Relaxed structures from a DFT study of a Ga vacancy near the interface of Si3N4 on the polar faces of Al0.25Ga0.75N

They can include metastable forms and reference structures, such as a clean host or a free molecule. Learned potentials proposed many of the starting structures, and made any amorphous part.

A periodic cell (Al20Ga54H21N146Si50, charge -2, net moment 1 μB), relaxed in HSE06:
291
Lattice="11.4786 0 0 -0.4415 11.4701 0 -0.3003 -0.2072 23.7841" pbc="T T T"
H 7.283 10.334 0.008
N 10.199 1.201 0.464
N 0.041 6.63 0.524
N 9.174 4.408 0.669
N 6.991 1.98 0.783
N 3.833 2.715 0.826
N 0.753 3.522 0.827
N 6.091 5.024 0.758
N 2.125 8.9 0.827
N 10.563 9.682 0.81
N 4.306 11.076 0.764
N 1.639 0.416 0.927
N 3.104 5.804 0.929
N 8.305 7.371 0.904
N 5.241 8.039 0.897
N 7.47 10.424 0.994
Ga 8.739 2.5 1.249
Ga 10.141 7.86 1.329
Al 9.253 10.968 1.316
Ga 6.537 0.278 1.427
Ga 3.36 0.892 1.436
Al 0.411 1.677 1.351
Ga 5.689 3.188 1.402
Ga 10.953 4.869 1.392
Ga 7.835 5.573 1.44
Ga 1.795 7.049 1.367
Al 0.841 10.191 1.412
Ga 2.583 4.099 1.458
Al 4.761 6.267 1.45
Ga 6.984 8.631 1.528
Ga 3.9 9.328 1.492
N 8.791 2.519 3.244
N 9.229 10.938 3.222
N 0.363 1.759 3.254
N 10.964 4.843 3.295
N 1.74 7.111 3.345
N 10.104 7.839 3.274
N 0.867 10.077 3.307
N 6.524 0.209 3.365
N 3.496 0.956 3.371
N 5.664 3.32 3.352
N 2.578 4.058 3.396
N 7.825 5.543 3.352
N 4.825 6.328 3.363
N 6.942 8.614 3.426
N 3.9 9.323 3.407
Ga 1.688 0.446 3.927
Ga 10.104 1.246 3.933
Ga 7 2.013 3.942
Al 3.041 5.832 3.933
Ga 10.557 9.643 3.933
Ga 3.903 2.754 3.997
Ga 0.805 3.521 3.971
Ga 9.205 4.291 3.959
Al 6.09 5.057 3.979
Ga -0.027 6.606 3.988
Ga 8.327 7.343 3.969
Al 5.215 8.08 4.016
Al 2.14 8.853 3.998
Ga 7.449 10.43 3.962
Ga 4.341 11.143 4.045
N 3.004 5.843 5.846
N 1.695 0.473 5.867
N 10.104 1.234 5.871
N 6.993 1.957 5.904
N 3.899 2.751 5.929
N 0.779 3.547 5.915
N 9.257 4.304 5.899
N 6.108 5.041 5.856
N -0.013 6.55 5.907
N 8.316 7.358 5.876
N 5.191 8.13 5.886
N 2.172 8.841 5.874
N 10.544 9.644 5.862
N 7.417 10.45 5.899
N 4.367 11.13 5.986
Al 6.55 0.206 6.541
Ga 8.774 2.499 6.523
Ga 5.671 3.261 6.544
Ga 2.573 4.055 6.532
Al 10.992 4.816 6.539
Ga 7.878 5.57 6.514
Ga 4.776 6.324 6.524
Al 1.72 7.102 6.497
Ga 6.979 8.637 6.509
Al 3.883 9.36 6.544
Ga 9.23 10.899 6.489
Ga 3.441 0.961 6.587
Ga 0.395 1.734 6.561
Ga 10.109 7.86 6.556
Ga 0.839 10.147 6.609
N 6.532 0.216 8.441
N 11.012 4.772 8.427
N 7.805 5.53 8.437
N 1.728 7.101 8.38
N 10.046 7.75 8.39
N 6.947 8.612 8.448
N 3.954 9.317 8.424
N 9.028 11.092 8.389
N 3.453 1.044 8.538
N 0.439 1.709 8.525
N 8.769 2.507 8.459
N 5.642 3.286 8.496
N 2.625 4.021 8.487
N 4.827 6.313 8.479
N 1.023 10.263 8.454
Ga 9.211 4.33 9.025
Ga -0.069 6.66 9.02
Ga 8.353 7.361 9.017
Al 5.23 8.087 9.037
Ga 10.136 1.262 9.135
Ga 6.993 1.996 9.094
Al 3.911 2.777 9.111
Ga 0.854 3.524 9.13
Al 6.108 5.034 9.057
Ga 3.009 5.839 9.093
Ga 2.104 8.898 9.104
Ga 7.397 10.374 9.109
Ga 4.291 11.129 9.058
Al 1.728 0.427 9.165
N 8.355 7.4 10.937
N 5.221 8.095 10.93
N 3.918 2.792 11.017
N 9.2 4.323 10.957
N 6.135 5.017 10.95
N 2.965 5.862 11.046
N -0.018 6.674 10.956
N 4.277 11.059 11.011
N 1.724 0.497 11.116
N 10.085 1.323 11.061
N 7.046 1.987 11.069
N 0.826 3.52 11.129
N 2.177 8.831 11.093
N 7.447 10.418 11.057
Ga 10.972 4.902 11.509
Ga 6.486 0.166 11.593
Al 8.797 2.587 11.582
Ga 5.688 3.25 11.631
Ga 7.878 5.643 11.576
Ga 4.785 6.284 11.557
Ga 10.122 8.004 11.585
Ga 7.001 8.602 11.575
Al 3.92 9.272 11.596
N 10.574 9.825 11.551
Ga 3.504 0.987 11.683
Al 0.372 1.728 11.652
Al 1.66 7.106 11.673
Ga 9.187 11.021 11.743
Ga 2.601 4.081 11.777
Ga 0.909 10.147 11.857
H 0.248 1.57 13.235
H 3.889 1.191 13.314
N 6.088 -0.008 13.423
N 8.929 2.942 13.396
N 10.8 5.181 13.454
N 8.055 5.748 13.505
N 5 6.103 13.462
N 9.977 7.755 13.509
N 6.978 8.266 13.467
N 1.391 7.161 13.563
N 4.064 8.677 13.568
N 5.567 3.156 13.724
N 2.943 4.273 13.667
N 8.983 0.041 13.853
H -0.019 4.508 13.857
Si 9.149 4.561 13.924
H 4.268 9.614 13.945
N 1.639 9.849 13.864
H 6.533 3.394 13.965
Si 8.394 7.388 14.005
Si 5.486 7.61 14.042
Si -0.221 6.827 14.108
Si 4.548 4.649 14.209
H 0.444 2.651 14.308
Si 2.387 8.351 14.323
H 9.294 10.995 14.345
Si 5.528 1.335 14.397
Si 6.933 11.215 14.506
Si 8.801 1.729 14.583
N 0.554 3.376 15.03
N 7.2 1.408 15.148
Si 2.17 3.899 15.128
Si 0.907 10.598 15.125
N 1.512 0.806 15.393
N 10.678 10.642 15.546
N 9.205 4.322 15.598
N 3.364 2.733 15.714
N 8.455 7.845 15.724
N 4.631 0.453 15.774
N 10.076 1.84 15.786
N 5.683 7.649 15.762
N 6.573 10.181 15.797
N 4.696 4.829 15.949
N -0.385 6.78 15.877
Si 10.609 3.457 16.027
N 2.804 8.037 16.029
Si -0.115 0.805 16.129
Si 3.012 1.173 16.151
H 9.052 5.122 16.195
N 1.943 5.243 16.268
Si 7.028 8.589 16.283
Si 9.804 7.58 16.743
Si 4.529 3.338 16.837
Si 4.371 7.927 16.755
N 1.287 10.036 16.782
Si 5.252 10.864 16.772
H 6.38 2.026 16.894
Si 0.486 5.747 17.007
Si 3.44 5.391 17.056
Si -0.365 10.202 17.16
N 4.242 9.571 17.397
N 11.058 4.212 17.474
Si 2.509 9.156 17.45
N 5.682 2.348 17.573
H 6.807 6.054 17.697
N 2.583 1.356 17.799
N 10.301 8.912 17.795
N -0.157 0.317 17.867
N 9.4 6.435 17.949
N 6.842 0.12 18.034
N 4.057 6.695 17.96
N 7.078 8.768 18.007
N 3.5 4.004 18.066
H 2.004 0.63 18.189
N 0.603 6.74 18.449
H 8.757 2.14 18.491
Si 7.929 5.997 18.648
Si 7.362 10.359 18.726
Si 2.668 2.733 18.796
Si 10.056 3.891 18.905
Si 5.907 1.28 19
N 9.638 2.21 18.991
N 8.349 4.433 19.198
Si 10.566 6.514 19.228
N 2.11 8.838 19.195
Si 10.357 0.685 19.278
N 8.97 10.67 19.36
Si 10.105 9.297 19.487
Si 6.497 8.126 19.565
Si 4.27 6.279 19.672
N 4.977 -0.057 19.81
N 1.291 3.032 19.822
Si 1.601 7.262 19.791
N 10.923 4.978 19.936
N 3.797 2.303 19.992
N 5.421 4.908 20.03
N 2.561 5.858 20.132
N 7.494 6.863 20.1
N 4.893 7.926 20.126
N 6.388 2.488 20.217
N 9.897 7.775 20.174
N 6.633 9.755 20.168
Si 7.099 4.056 20.291
N 2.135 0.317 20.364
N -0.028 9.889 20.441
Si 1.717 10.06 20.424
Si 1.118 4.657 20.466
Si 4.889 3.369 20.61
Si 4.782 9.746 20.649
Si 3.768 0.737 20.653
Si 1.126 1.6 20.903
N 10.986 0.934 20.999
H -0.385 10.704 20.953
Si 8.689 7.373 21.317
N 0.695 7.361 21.403
H 0.149 8.22 21.351
N 3.141 9.89 21.518
Si 7.26 10.092 21.763
N 8.372 0.276 22.018
N 7.346 4.32 22.029
N 0.768 4.827 22.178
N 9.54 6.027 22.208
N 8.196 8.743 22.168
N 5.531 10.153 22.249
N 4.067 0.941 22.329
N 4.508 3.642 22.266
H 7.572 0.816 22.362
Si 9.811 1.253 22.38
N 1.668 2.3 22.388
N 10.107 3.033 22.376
H 5.467 6.133 22.388
Si -0.171 6.237 22.495
Si 8.956 4.402 22.685
Si 5.763 4.745 22.793
Si 4.052 10.83 22.804
Si 3.421 2.412 22.893
Si 0.368 3.348 22.893
H 1.898 8.681 23.592
H 10.213 9.458 23.573
H 7.952 7.321 23.68
H 4.963 7.879 23.662

A periodic cell (Al20Ga54H21N146Si50, charge -3), relaxed in HSE06:
291
Lattice="11.4786 0 0 -0.4415 11.4701 0 -0.3003 -0.2072 23.7841" pbc="T T T"
H 7.281 10.334 0.004
N 10.2 1.201 0.461
N 0.041 6.63 0.523
N 9.173 4.409 0.667
N 6.991 1.979 0.774
N 3.832 2.714 0.826
N 0.753 3.522 0.826
N 6.092 5.023 0.758
N 2.125 8.9 0.827
N 10.564 9.683 0.807
N 4.306 11.076 0.763
N 1.638 0.415 0.918
N 3.105 5.804 0.92
N 8.305 7.372 0.902
N 5.24 8.039 0.895
N 7.47 10.425 0.989
Ga 8.737 2.5 1.257
Ga 10.141 7.862 1.337
Al 9.253 10.967 1.32
Ga 6.539 0.279 1.433
Ga 3.357 0.891 1.441
Al 0.411 1.675 1.355
Ga 5.691 3.186 1.407
Ga 10.952 4.869 1.396
Ga 7.836 5.575 1.444
Ga 1.797 7.049 1.371
Al 0.84 10.192 1.417
Ga 2.584 4.101 1.462
Al 4.76 6.267 1.453
Ga 6.985 8.633 1.532
Ga 3.9 9.329 1.496
N 8.79 2.52 3.242
N 9.228 10.94 3.217
N 0.363 1.759 3.251
N 10.964 4.844 3.294
N 1.742 7.111 3.343
N 10.105 7.841 3.274
N 0.866 10.078 3.307
N 6.524 0.211 3.362
N 3.495 0.957 3.37
N 5.664 3.321 3.352
N 2.579 4.059 3.396
N 7.825 5.544 3.351
N 4.825 6.328 3.362
N 6.942 8.615 3.424
N 3.9 9.324 3.406
Ga 1.686 0.445 3.938
Ga 10.103 1.242 3.947
Al 3.042 5.833 3.941
Ga 7.001 2.012 3.953
Ga 3.903 2.753 4.004
Ga 0.804 3.52 3.977
Ga 9.205 4.291 3.967
Al 6.091 5.058 3.984
Ga -0.027 6.609 3.993
Ga 8.328 7.346 3.976
Al 5.216 8.082 4.021
Al 2.139 8.855 4.003
Ga 10.552 9.65 3.952
Ga 7.454 10.433 3.979
Ga 4.343 11.144 4.052
N 3.008 5.842 5.848
N 1.693 0.473 5.87
N 10.104 1.24 5.868
N 6.992 1.959 5.905
N 3.899 2.75 5.931
N 0.781 3.55 5.915
N 9.257 4.309 5.9
N 6.11 5.043 5.858
N -0.008 6.55 5.905
N 8.317 7.362 5.876
N 5.189 8.13 5.886
N 2.173 8.839 5.874
N 10.538 9.652 5.866
N 7.409 10.45 5.896
N 4.362 11.131 5.986
Ga 8.779 2.495 6.539
Ga 2.572 4.054 6.537
Al 10.992 4.818 6.544
Ga 7.883 5.578 6.523
Ga 4.78 6.327 6.53
Al 1.721 7.102 6.499
Ga 6.982 8.647 6.516
Al 3.882 9.361 6.549
Al 6.553 0.205 6.555
Ga 3.436 0.958 6.596
Ga 0.386 1.732 6.567
Ga 5.674 3.261 6.551
Ga 10.112 7.875 6.563
Ga 0.823 10.144 6.619
Ga 9.219 10.911 6.598
N 6.495 0.227 8.444
N 11.019 4.764 8.429
N 7.802 5.547 8.443
N 1.737 7.096 8.382
N 10.058 7.706 8.385
N 6.951 8.623 8.447
N 3.962 9.314 8.427
N 9.083 11.041 8.433
N 3.442 1.052 8.544
N 0.432 1.707 8.524
N 8.759 2.547 8.464
N 5.638 3.294 8.5
N 2.624 4.022 8.49
N 4.829 6.319 8.483
N 1.061 10.258 8.452
Ga 9.208 4.339 9.025
Ga -0.058 6.643 9.02
Ga 8.358 7.384 9.014
Al 5.246 8.097 9.037
Ga 10.095 1.2 9.086
Ga 7 1.992 9.084
Al 3.911 2.779 9.109
Ga 0.847 3.508 9.125
Al 6.112 5.039 9.055
Ga 3.015 5.837 9.093
Ga 2.12 8.892 9.102
Ga 7.463 10.419 9.061
Ga 4.29 11.134 9.055
Al 1.716 0.427 9.156
N 8.362 7.405 10.94
N 5.227 8.097 10.933
N 10.089 1.328 11.043
N 3.921 2.793 11.021
N 9.202 4.327 10.963
N 6.138 5.021 10.951
N 2.971 5.861 11.049
N -0.009 6.667 10.961
N 7.447 10.42 11.043
N 4.277 11.06 11.016
N 1.727 0.497 11.12
N 7.048 1.988 11.069
N 0.83 3.519 11.129
N 2.188 8.826 11.097
Ga 10.975 4.897 11.506
Ga 6.498 0.162 11.586
Al 0.363 1.728 11.639
Al 8.803 2.581 11.575
Ga 5.697 3.252 11.626
Ga 7.883 5.647 11.57
Ga 4.791 6.287 11.554
Ga 10.13 7.997 11.581
Ga 7.01 8.615 11.566
Al 3.928 9.273 11.594
N 10.593 9.809 11.578
Ga 9.209 11.006 11.62
Ga 3.511 0.987 11.661
Al 1.667 7.103 11.674
Ga 2.6 4.08 11.772
Ga 0.92 10.146 11.846
H 0.255 1.587 13.229
H 3.937 1.212 13.333
N 6.079 -0.023 13.418
N 8.927 2.941 13.398
N 10.801 5.179 13.456
N 8.054 5.748 13.505
N 4.995 6.105 13.463
N 9.979 7.75 13.513
N 6.979 8.265 13.467
N 1.394 7.16 13.568
N 4.066 8.676 13.573
N 5.563 3.166 13.717
N 2.94 4.271 13.668
N 8.961 0.055 13.872
H -0.019 4.504 13.855
Si 9.147 4.559 13.919
H 4.273 9.617 13.941
N 1.647 9.851 13.872
H 6.529 3.394 13.966
Si 8.395 7.387 14
Si 5.489 7.611 14.039
Si -0.219 6.824 14.107
Si 4.547 4.649 14.201
H 0.44 2.651 14.304
Si 2.391 8.352 14.323
H 9.285 10.993 14.312
Si 5.493 1.325 14.367
Si 6.921 11.222 14.507
Si 8.784 1.724 14.582
N 0.551 3.371 15.034
N 7.171 1.415 15.141
Si 2.168 3.895 15.126
Si 0.906 10.597 15.126
N 1.504 0.805 15.396
N 9.204 4.327 15.597
N 10.678 10.636 15.55
N 3.358 2.729 15.716
N 8.455 7.848 15.724
N 4.616 0.442 15.775
N 10.064 1.841 15.794
N 5.683 7.645 15.763
N 6.563 10.181 15.798
N 4.692 4.825 15.947
N -0.384 6.78 15.879
Si 10.604 3.455 16.024
N 2.804 8.034 16.034
Si -0.126 0.803 16.124
Si 3.005 1.167 16.152
H 9.058 5.132 16.188
N 1.941 5.239 16.27
Si 7.026 8.592 16.278
Si 9.804 7.582 16.74
Si 4.526 3.333 16.832
Si 4.372 7.925 16.755
N 1.289 10.039 16.788
Si 5.244 10.862 16.766
H 6.366 2.014 16.877
Si 0.484 5.745 17.006
Si 3.441 5.388 17.054
Si -0.363 10.203 17.162
N 4.242 9.566 17.405
N 11.054 4.211 17.474
Si 2.51 9.154 17.451
N 5.678 2.343 17.567
H 6.806 6.055 17.695
N 2.577 1.356 17.802
N 10.303 8.912 17.797
N -0.16 0.317 17.869
N 9.399 6.438 17.949
N 6.841 0.119 18.032
N 4.058 6.691 17.96
N 7.078 8.767 18.005
N 3.5 4.002 18.065
H 1.99 0.634 18.188
H 8.766 2.138 18.469
N 0.603 6.736 18.451
Si 7.928 5.998 18.645
Si 7.36 10.357 18.723
Si 2.665 2.734 18.795
Si 10.054 3.891 18.903
Si 5.909 1.28 18.994
N 9.634 2.209 18.993
N 8.347 4.433 19.195
Si 10.564 6.514 19.227
N 2.108 8.836 19.197
Si 10.355 0.685 19.278
N 8.968 10.669 19.362
Si 10.104 9.296 19.487
Si 6.496 8.127 19.563
Si 4.269 6.278 19.671
N 4.974 -0.054 19.808
N 1.286 3.032 19.82
Si 1.599 7.26 19.793
N 10.919 4.978 19.936
N 3.789 2.306 19.997
N 5.42 4.907 20.029
N 2.56 5.857 20.133
N 7.493 6.863 20.099
N 4.892 7.925 20.125
N 6.384 2.489 20.212
N 9.896 7.775 20.174
N 6.63 9.756 20.165
Si 7.098 4.056 20.289
N 2.133 0.316 20.365
N -0.03 9.888 20.443
Si 1.716 10.06 20.425
Si 1.114 4.657 20.466
Si 4.886 3.37 20.609
Si 4.78 9.748 20.646
Si 3.766 0.739 20.652
Si 1.124 1.601 20.903
N 10.985 0.934 20.999
H -0.385 10.705 20.953
Si 8.688 7.373 21.316
N 0.693 7.36 21.404
H 0.149 8.219 21.352
N 3.14 9.891 21.517
Si 7.258 10.094 21.761
N 8.37 0.277 22.018
N 7.346 4.318 22.026
N 0.765 4.827 22.176
N 9.538 6.027 22.207
N 8.194 8.743 22.162
N 5.529 10.155 22.246
N 4.066 0.941 22.327
N 4.509 3.642 22.265
H 7.573 0.812 22.378
Si 9.81 1.253 22.386
N 1.667 2.302 22.385
N 10.107 3.033 22.374
H 5.47 6.13 22.385
Si -0.173 6.237 22.498
Si 8.955 4.401 22.686
Si 5.764 4.742 22.795
Si 4.051 10.831 22.806
Si 3.421 2.412 22.895
Si 0.367 3.348 22.894
H 1.897 8.682 23.592
H 10.215 9.458 23.571
H 7.953 7.321 23.678
H 4.962 7.878 23.661

A periodic cell (Al20Ga54H21N146Si50, charge +4, net moment 1 μB), relaxed in HSE06:
291
Lattice="11.4786 0 0 -0.4415 11.4701 0 -0.3003 -0.2072 23.7841" pbc="T T T"
H 7.278 10.314 0.028
N 10.196 1.195 0.479
N 0.034 6.621 0.547
N 9.175 4.395 0.682
N 6.995 1.971 0.837
N 3.834 2.708 0.832
N 0.75 3.511 0.839
N 6.09 5.019 0.766
N 2.124 8.891 0.836
N 10.558 9.668 0.849
N 4.308 11.073 0.771
N 8.308 7.361 0.948
N 5.245 8.033 0.914
N 1.635 0.41 0.994
N 3.101 5.789 1.005
N 7.466 10.413 1.016
Ga 8.753 2.481 1.224
Al 0.395 1.672 1.346
Ga 1.79 7.041 1.336
Ga 10.143 7.84 1.324
Al 9.244 10.969 1.299
Ga 6.532 0.263 1.417
Ga 3.372 0.888 1.413
Ga 5.682 3.185 1.379
Ga 2.572 4.069 1.445
Ga 10.95 4.853 1.374
Ga 7.831 5.55 1.423
Al 4.773 6.257 1.439
Al 0.841 10.177 1.404
Ga 6.981 8.629 1.531
Ga 3.903 9.325 1.471
N 9.219 10.922 3.245
N 0.339 1.734 3.284
N 8.795 2.486 3.271
N 10.96 4.813 3.308
N 0.859 10.056 3.333
N 6.528 0.182 3.387
N 3.498 0.938 3.378
N 5.655 3.3 3.357
N 2.568 4.026 3.407
N 7.823 5.515 3.37
N 4.834 6.313 3.375
N 1.738 7.094 3.365
N 10.097 7.821 3.355
N 3.895 9.307 3.41
N 6.941 8.604 3.464
Ga 1.691 0.441 3.864
Ga 6.993 1.996 3.898
Ga 0.804 3.488 3.946
Ga 9.2 4.252 3.929
Al 3.049 5.8 3.868
Ga 0 6.553 3.916
Ga 8.283 7.305 3.912
Ga 10.548 9.664 3.868
Ga 10.09 1.218 3.951
Ga 3.902 2.733 3.967
Al 6.078 5.026 3.951
Al 5.2 8.062 3.989
Al 2.147 8.833 3.96
Ga 7.452 10.425 3.96
Ga 4.339 11.127 4.013
N 6.099 5.014 5.85
N 2.995 5.812 5.831
N 1.688 0.441 5.869
N 6.985 1.936 5.899
N 3.887 2.726 5.928
N 0.767 3.505 5.923
N 9.248 4.259 5.906
N 8.312 7.324 5.934
N 5.18 8.106 5.886
N 2.168 8.82 5.872
N 10.542 9.619 5.913
N 10.089 1.157 5.953
N -0.022 6.514 5.953
N 7.437 10.433 5.958
N 4.361 11.11 5.985
Ga 10.112 7.812 6.091
Ga 7.858 5.494 6.449
Al 1.747 7.073 6.44
Al 6.534 0.202 6.506
Ga 3.443 0.945 6.536
Ga 0.384 1.699 6.541
Ga 8.75 2.453 6.505
Ga 5.658 3.225 6.503
Ga 2.564 4.023 6.489
Al 10.973 4.744 6.491
Ga 4.768 6.289 6.47
Ga 6.944 8.634 6.455
Al 3.887 9.352 6.492
Ga 0.859 10.123 6.463
Ga 9.217 10.848 6.575
N 6.507 0.214 8.427
N 10.978 4.745 8.405
N 7.806 5.491 8.402
N 1.759 7.087 8.357
N 6.887 8.629 8.419
N 3.904 9.323 8.401
N 1.073 10.228 8.413
N 3.398 0.993 8.527
N 0.392 1.659 8.543
N 8.753 2.455 8.466
N 5.615 3.249 8.477
N 2.594 3.99 8.476
N 4.837 6.29 8.455
N 9.229 10.797 8.685
Ga 9.185 4.269 9.037
Al 6.064 4.968 9.046
Al 5.152 8.07 9.005
Ga 6.961 1.989 9.1
Al 3.889 2.743 9.089
Ga 0.862 3.443 9.149
Ga 3.078 5.764 9.088
Ga 0.234 6.326 9.083
Ga 7.93 7.232 9.066
Ga 2.174 8.828 9.131
Ga 7.279 10.397 9.123
Ga 4.271 11.132 9.059
Al 1.705 0.466 9.187
Ga 10.09 1.246 9.173
N 9.838 9.733 9.368
N 9.966 9.755 10.612
N 9.183 4.339 10.945
N 6.116 4.994 10.937
N -0.017 6.657 10.897
N 8.304 7.363 10.867
N 5.211 8.06 10.886
N 3.886 2.783 10.992
N 2.948 5.849 11.026
N 4.202 11.047 11.01
N 1.625 0.424 11.106
N 10.033 1.344 11.091
N 7.014 1.99 11.068
N 0.805 3.49 11.139
N 2.198 8.814 11.093
N 7.294 10.429 11.053
Ga 10.061 7.861 11.478
Ga 6.368 0.214 11.632
Al 8.743 2.631 11.604
Ga 10.947 4.843 11.567
Ga 7.832 5.6 11.619
Ga 4.774 6.259 11.578
Ga 6.945 8.602 11.581
Al 3.986 9.243 11.618
Ga 3.47 1.033 11.713
Al 0.317 1.713 11.713
Ga 5.649 3.236 11.664
Al 1.687 7.087 11.707
Ga 2.594 4.068 11.815
Ga 8.898 11.185 11.778
Ga 1.393 10.256 12.058
H 3.525 1.087 13.282
H 0.23 1.472 13.271
N 8.933 3 13.39
N 10.806 5.254 13.45
N 10.012 7.905 13.367
N 6.982 8.298 13.43
N 6.067 0.082 13.456
N 8.115 5.831 13.489
N 5.034 6.109 13.454
N 1.397 7.208 13.541
N 4.087 8.69 13.55
N 5.57 3.156 13.74
N 2.954 4.313 13.66
N 9.007 0.028 13.781
H 6.543 3.412 13.946
H -0.007 4.599 13.909
N 1.669 9.868 13.88
Si 9.162 4.614 13.96
Si 8.42 7.484 13.987
H 4.293 9.617 13.958
Si -0.213 6.907 14.099
Si 5.511 7.612 14.063
Si 4.552 4.67 14.242
H 0.462 2.673 14.316
H 9.321 11.009 14.322
Si 2.435 8.333 14.359
Si 5.629 1.401 14.532
Si 6.944 11.229 14.507
Si 8.849 1.784 14.589
N 0.556 3.44 14.985
Si 2.179 3.937 15.139
N 7.287 1.423 15.167
Si 0.928 10.641 15.16
N 1.542 0.84 15.383
N 10.698 10.668 15.522
N 9.214 4.346 15.609
N 10.125 1.866 15.747
N 3.387 2.776 15.7
N 8.496 7.926 15.675
N 4.67 0.509 15.793
N -0.393 6.841 15.835
N 5.715 7.675 15.758
N 6.585 10.205 15.782
Si 10.635 3.487 16.035
N 4.703 4.87 15.956
N 2.836 8.052 16.016
Si -0.088 0.827 16.147
Si 3.035 1.222 16.164
H 9.045 5.114 16.246
N 1.947 5.294 16.242
Si 7.055 8.625 16.297
Si 9.808 7.62 16.752
Si 4.403 7.946 16.771
N 1.297 10.027 16.759
Si 5.277 10.891 16.806
Si 4.539 3.38 16.864
H 6.449 2.12 16.971
Si 0.491 5.787 17.001
Si 3.432 5.427 17.07
Si -0.36 10.216 17.161
N 4.252 9.594 17.378
N 11.082 4.248 17.465
Si 2.525 9.176 17.476
N 5.691 2.395 17.596
H 6.815 6.065 17.692
N 2.585 1.394 17.792
N 10.298 8.939 17.792
N -0.14 0.335 17.853
N 9.403 6.452 17.922
N 6.846 0.145 18.038
N 4.062 6.726 17.962
N 7.094 8.793 18.003
N 3.484 4.035 18.061
H 2.045 0.649 18.205
N 0.603 6.782 18.425
H 8.718 2.179 18.624
Si 7.935 6.01 18.647
Si 7.375 10.386 18.741
Si 2.678 2.758 18.812
Si 10.073 3.914 18.913
Si 5.899 1.302 19.028
N 9.671 2.234 18.966
N 8.368 4.451 19.202
Si 10.57 6.537 19.22
N 2.119 8.86 19.192
Si 10.37 0.705 19.277
N 8.984 10.696 19.352
Si 10.109 9.317 19.5
Si 6.509 8.14 19.571
Si 4.28 6.296 19.689
N 4.986 -0.058 19.815
N 1.311 3.049 19.84
Si 1.604 7.281 19.79
N 10.946 5.008 19.93
N 3.839 2.302 19.967
N 5.427 4.921 20.039
N 2.563 5.879 20.125
N 7.502 6.874 20.097
N 4.902 7.943 20.122
N 6.413 2.5 20.235
N 9.893 7.789 20.168
N 6.651 9.765 20.173
Si 7.112 4.076 20.295
N 2.145 0.333 20.355
N -0.02 9.903 20.441
Si 1.724 10.078 20.432
Si 1.137 4.678 20.475
Si 4.906 3.378 20.619
Si 3.778 0.741 20.654
Si 4.79 9.747 20.657
Si 1.135 1.609 20.908
N 10.996 0.946 20.997
H -0.377 10.718 20.955
Si 8.691 7.383 21.322
N 0.692 7.373 21.403
H 0.146 8.233 21.354
N 3.145 9.896 21.524
Si 7.268 10.094 21.774
N 8.379 0.28 22.018
N 7.348 4.337 22.038
N 0.777 4.835 22.192
N 9.543 6.035 22.221
N 8.202 8.743 22.198
H 7.565 0.844 22.279
N 4.072 0.947 22.334
N 4.507 3.651 22.273
N 5.54 10.152 22.262
Si 9.813 1.258 22.358
N 1.669 2.296 22.404
N 10.109 3.036 22.387
H 5.46 6.154 22.411
Si -0.174 6.241 22.479
Si 8.958 4.406 22.682
Si 5.762 4.758 22.784
Si 4.058 10.833 22.797
Si 3.423 2.416 22.889
Si 0.369 3.349 22.89
H 1.892 8.679 23.599
H 10.198 9.431 23.609
H 7.964 7.324 23.72
H 4.982 7.876 23.678
